r2SCAN gives Ni8Ge2Sb in C2/m an imaginary part of the interband dielectric function at 3 eV of 9.5 and an imaginary part of the interband dielectric function at 5 eV of 9.5. r2SCAN predicts that B2 MgHo has an imaginary part of the interband dielectric function at 0.5 eV of 22, an imaginary part of the interband dielectric function at 0.75 eV of 18, an imaginary part of the interband dielectric function at 1 eV of 15, an imaginary part of the interband dielectric function at 1.25 eV of 21, an imaginary part of the interband dielectric function at 1.5 eV of 26 and an imaginary part of the interband dielectric function at 2 eV of 18. r2SCAN gives Fe2Ge in I4/mmm an imaginary part of the interband dielectric function at 3 eV of 12 and an imaginary part of the interband dielectric function at 5 eV of 8.7. r2SCAN gives Ga4Zn3NiLa2 in P-4m2 an imaginary part of the interband dielectric function at 0.5 eV of 72, an imaginary part of the interband dielectric function at 0.75 eV of 40, an imaginary part of the interband dielectric function at 1 eV of 26, an imaginary part of the interband dielectric function at 1.25 eV of 26, an imaginary part of the interband dielectric function at 1.5 eV of 24 and an imaginary part of the interband dielectric function at 2 eV of 20.